DFT results

Task: estimate the r2SCAN+rVV10 result for a wurtzite AlN(0001) slab between two WSi$_{2}$(110) contacts held at equal potential (8 cation planes thick, tetragonal WSi2 strained to fit the film, abrupt single-domain model, polarized from bottom to top, with one N moved from the film's outermost layer into the electrode at the bottom interface, one per 75 Å², neutral cell) (remark: not checked against measurements; an electrode reconstructed).
Answer: distance between the vacant site and its nearest W neighbour in the relaxed structure 2.29 Å, distance between the vacant site and its nearest Si neighbour in the relaxed structure 2.26 Å, distance between the vacant site and its nearest N neighbour in the relaxed structure 2.92 Å, distance between the vacant site and its nearest Al neighbour in the relaxed structure 1.90 Å, relaxed nearest-neighbour distance from the displaced N to W 1.95 Å and relaxed nearest-neighbour distance from the displaced N to Si 1.79 Å